WMo2Re (Fm-3m) by DFT-r2SCAN → atomic volume 15 Å³ per atom